Task: estimate the PBEsol result for Si: silicon with 1 F, 1 Sb and 1 Si added, structure 8db295.
Answer: energy change from the start -0.60 eV

Q: What does DFT-r2SCAN give for the (001) surface of BaAgBi (space group P4/nmm)?
A: The specific surface energy is 0.27 J m-2.